DFT results

rhombohedral indium monoselenide, Au<sub>In</sub> center (site 2 of 2), Au doping level: 7.14%
functional: HSE
calculated highest occupied to lowest unoccupied eigenvalue gap: 0.742 eV